DFT results

With r²SCAN, we obtain for a V$_\text{Ni}$[0] center in Zr$_2$Ni$_2$In [P4/mbm] (Ni-rich) an unrelaxed E$_{form}$ of 1.40 eV and a change in net magnetisation of 0.0 μ_B.